When the dissociation of SiHClBr2 into SiHClBr and Br in the gas phase is calculated with B2GP-PLYP-D3(BJ)//ωB97X-D3(BJ) (remark: not checked against measurements), the bond strength (BDE, 0 K) is 3.87 eV. We ran r2SCAN-D4//ωB97X-D3(BJ) on the gas-phase dissociation BaF → Ba + F (remark: not checked against measurements) and found that its bond strength (BDE, 0 K) is 6.36 eV. When the gas-phase dissociation RuMe → Ru + CH3 is calculated with CCSD(T)//ωB97X-D3(BJ) (remark: not checked against measurements; an atom's spin-orbit lowering may be too small), the bond strength (BDE, 0 K) is 2.23 eV. When the dissociation of WF5Cl into WF4Cl and F in the gas phase is calculated with CCSD(T)//ωB97X-D3(BJ) (remark: not checked against measurements; some of this molecule's thresholds have a large triples correction), the bond strength (BDE, 0 K) is 4.63 eV. When the gas-phase dissociation AsH2(OEt) → AsH(OEt) + H is calculated with B2GP-PLYP-D3(BJ)//ωB97X-D3(BJ) (remark: not checked against measurements), the bond strength (BDE, 0 K) is 2.90 eV. We ran PBE0-D3(BJ)//ωB97X-D3(BJ) on the dissociation of ZrS2 into ZrS and S in the gas phase (remark: not checked against measurements; a ground state's spin is unsure) and found that its bond strength (BDE, 0 K) is 5.12 eV. We ran B2GP-PLYP-D3(BJ)//ωB97X-D3(BJ) on the dissociation of MoO2ClI into MoOClI and O in the gas phase (remark: not checked against measurements) and found that its bond strength (BDE, 0 K) is 6.41 eV. When the gas-phase dissociation SbH2(NHMe) → SbH2 + NHMe is calculated with ωB97M-V//ωB97X-D3(BJ) (remark: not checked against measurements), the bond strength (BDE, 0 K) is 2.28 eV. When the gas-phase dissociation GeMe2Et → GeMeEt + CH3 is calculated with B2GP-PLYP-D3(BJ)//ωB97X-D3(BJ) (remark: not checked against measurements), the bond strength (BDE, 0 K) is 2.05 eV. When cleavage of the Sb(SiH3)2–SiH3 bond in gas-phase Sb(SiH3)3 is calculated with r2SCAN-D4//ωB97X-D3(BJ) (remark: not checked against measurements), the bond strength (BDE, 0 K) is 2.37 eV. We ran CCSD(T)//ωB97X-D3(BJ) on the gas-phase dissociation CF2CFCF2 → CF2=C=CF2 + F (parent molecule: pentafluoroallyl radical) (remark: not checked against measurements) and found that its bond strength (BDE, 0 K) is 2.62 eV. We ran CCSD(T)//ωB97X-D3(BJ) on the gas-phase dissociation CF3CHF → CF3 + CHF (parent molecule: 1,2,2,2-tetrafluoroethyl radical) (remark: not checked against measurements) and found that its bond strength (BDE, 0 K) is 3.83 eV. We ran B2GP-PLYP-D3(BJ)//ωB97X-D3(BJ) on the gas-phase dissociation GaMe(nBu) → GaMe + nBu (remark: not checked against measurements) and found that its bond strength (BDE, 0 K) is 1.25 eV. We ran PBE0-D3(BJ)//ωB97X-D3(BJ) on the gas-phase dissociation La(NH2)2 → La(NH2) + NH2 (remark: not checked against measurements) and found that its bond strength (BDE, 0 K) is 3.82 eV. When the gas-phase dissociation MoOCl(OtBu) → MoCl(OtBu) + O is calculated with B2GP-PLYP-D3(BJ)//ωB97X-D3(BJ) (remark: not checked against measurements), the bond strength (BDE, 0 K) is 6.96 eV. When the gas-phase dissociation GeEtCl → GeCl + C2H5 is calculated with r2SCAN-D4//ωB97X-D3(BJ) (remark: not checked against measurements), the bond strength (BDE, 0 K) is 2.33 eV. We ran ωB97M-V//ωB97X-D3(BJ) on the gas-phase dissociation c-C4H2F6 → C4H2F5 (SMILES F[C]1CC(F)(F)C1(F)F) + F (parent molecule: 1,1,2,2,3,3-hexafluorocyclobutane) (remark: not checked against measurements) and found that its bond strength (BDE, 0 K) is 5.08 eV. When the gas-phase dissociation SiCl2(AsH3) → SiCl(AsH3) + Cl is calculated with PBE0-D3(BJ)//ωB97X-D3(BJ) (remark: not checked against measurements), the bond strength (BDE, 0 K) is 4.14 eV. We ran CCSD(T)//ωB97X-D3(BJ) on the gas-phase dissociation CH2FCH=CH2 → allyl + F (parent molecule: 3-fluoropropene, allyl: allyl radical) (remark: not checked against measurements) and found that its bond strength (BDE, 0 K) is 4.14 eV. When the gas-phase dissociation SiF2(OiPr) → SiF2 + OiPr is calculated with CCSD(T)//ωB97X-D3(BJ) (remark: not checked against measurements), the bond strength (BDE, 0 K) is 2.97 eV. We ran r2SCAN-D4//ωB97X-D3(BJ) on the unimolecular decomposition of Si2H6 to 2 SiH3 in the gas phase (remark: not checked against measurements) and found that its bond strength (BDE, 0 K) is 3.01 eV. When the gas-phase dissociation Mo(CO)3(PMe3) → Mo(CO)3 + PMe3 is calculated with ωB97M-V//ωB97X-D3(BJ) (remark: not checked against measurements), the bond strength (BDE, 0 K) is 1.71 eV. We ran ωB97M-V//ωB97X-D3(BJ) on the gas-phase dissociation dmae → (CH3)2NCH2CH2 + O (parent molecule: 2-dimethylaminoethoxyl radical) (remark: not checked against measurements) and found that its bond strength (BDE, 0 K) is 4.05 eV. When the gas-phase dissociation SnMe2F2 → SnMe2F + F is calculated with r2SCAN-D4//ωB97X-D3(BJ) (remark: not checked against measurements), the bond strength (BDE, 0 K) is 5.14 eV.